Computed values

compound, case, method, remark, result
"substrate-free ZrO2 film with a thickness of 8 cation layers, cut parallel to the (101) plane of the polar Pca21 crystal", "polar axis c, in-plane lattice relaxed, with areas as cut, bare, faces named by its polarization as cut", r2SCAN+rVV10, "not checked against measurements; the film left that phase as it relaxed, and what it became depends on the search", "surface excess energy per unit area relative to the parent crystal, averaged over both sides 2.028 J m-2; energy measured from that of the bulk P21/c monoclinic structure 621.6 meV per cation; vacuum level offset ΔE_vac (positive polar face minus negative polar face) -1.05 eV"
"substrate-free HfO2 film with a thickness of 6 cation layers, cut parallel to the (001) plane of the polar Pca21 crystal", "polar axis c, with 4 H2O taken up on each face per 26 Å² cell, faces named by its polarization as cut", r2SCAN on r2SCAN+rVV10 geometries, "not checked against measurements; the film left that phase as it relaxed, and what it became depends on the search", "surface excess energy per unit area relative to the parent crystal and gaseous H2O at 0 K, averaged over both sides -0.989 J m-2; formation energy relative to monoclinic P21/c bulk and gas-phase H2O at 0 K -208.0 meV per cation"